Calculated properties

NaCaLuH6 (P-6), -0.5% biaxial strain in the (0001) plane
functional: GGA-PBEsol
lowest optical phonon frequency at Γ (imaginary shown as negative): 48.60 cm^-1
⟨ε<sub>∞</sub>⟩: 4.779
directionally averaged long-wavelength refractive index: 2.186
refractive index difference n<sub>e</sub> − n<sub>o</sub>: 0.025